First-principles data

Task: estimate the DFT-PBEsol result for TaNbWRu (P4mm).
Answer: lowest optical phonon at the zone centre (negative if imaginary) 112.8 cm⁻¹, resistivity from phonons at 300 K (in the basal plane) 14.16 μΩ cm, resistivity from phonons at 300 K (along c) 17.48 μΩ cm, electron-phonon coupling constant λ 0.248 and electrons' mean free path at 300 K 14.15 nm

Task: estimate the DFT (LDA) result for Cs2SeS2 (Cmc21, no. 36).
Answer: calculated band gap 0.94 eV

Q: What does MACE-MPA-0 (machine-learned potential) give for VHfP (P-62m, no. 189)?
A: The volume is 14.9 Å³/atom.

Task: estimate the PET-OMAD-S (machine-learned potential) result for CuAgBa2S4 (P4/mmm, no. 123).
Answer: shear modulus (Hill average) 27.78 GPa, Young's modulus (Hill average) 71.27 GPa, Poisson's ratio (Hill average) 0.283, longitudinal speed of sound in a polycrystal 4.318 km/s, transverse speed of sound in a polycrystal 2.377 km/s and elastic Debye temperature 272.5 K

Q: What does DFT-HSE06 give for AgCuZnSiTe4 (I-4)?
A: The lattice constant a is 6.078 Å, the lattice constant c is 12.34 Å, the density is 5.648 g/cm³ and the mean distance to the nearest neighbour is 2.595 Å.

Task: estimate the DFT-PBEsol result for stannite Cu2ZnSiTe4 (I-42m).
Answer: volume 26.0 Å³/atom

Q: What does PET-MAD-S 1.6 (machine-learned potential) give for dicesium pentafluoroaluminate (Cs2AlF5) (P4/mmm, no. 123)?
A: The lowest optical phonon at the zone centre (negative if imaginary) is 59.16 cm⁻¹.

Task: estimate the SCAN+rVV10 result for ordered Si0.5Ge0.375Sn0.125 (Cm, no. 8) ((001) in-plane biaxial strain of -3%).
Answer: density of states within about 0.2 eV of the Fermi level 0.036 states/eV per atom

Task: estimate the MACE-MPA-0 (machine-learned potential) result for Pt3Pd (I4/mmm, no. 139) (at the lattice parameters of PdCu3) (remark: without LO-TO splitting).
Answer: highest zone-center phonon 289 cm-1

Task: estimate the DFT-r2SCAN result for Bi2ZnCaBa (Cmc21, no. 36).
Answer: volume 33.4 Å³/atom

Q: What does DFT-PBEsol give for Cs4RbCuO2S (P4/mmm)?
A: The bulk modulus is 23 GPa.

Q: What does DFT (LDA) give for Na2GeBrCl3 (Amm2)?
A: The electron effective mass is 0.58 m_e.

Task: estimate the rVV10 result for Ga2SeTe2 (R-3m).
Answer: lowest optical phonon at the zone centre (negative if imaginary) -87.28 cm⁻¹

Q: What does DFT-PBEsol give for chalcopyrite copper indium ditelluride (under uniaxial strain of -3% in the [100] direction, other dimensions fixed)?
A: The lowest optical phonon at the zone centre (negative if imaginary) is 44.39 cm⁻¹.

Task: estimate the OFR2 result for InCr2B2 (Cmmm, no. 65).
Answer: volume 10.6 Å³/atom

Task: estimate the DFT-PBEsol result for AgPd2Sc (P4/mmm, no. 123) (remark: without LO-TO splitting).
Answer: highest zone-center phonon 218 cm-1